DFT results

When Ti6CSe2 in C2/m is calculated with r2SCAN meta-GGA, the C11 is 172 GPa, the C12 is 113 GPa, the C13 is 119 GPa, the C22 is 256 GPa, the C23 is 101 GPa and the C33 is 251 GPa.

We ran r2SCAN meta-GGA on HfTa3V8 in P3m1 and found that its C11 is 239 GPa, its C12 is 181 GPa, its C13 is 161 GPa, its C33 is 266 GPa, its C44 is 31.1 GPa and its C14 is -0.2 GPa.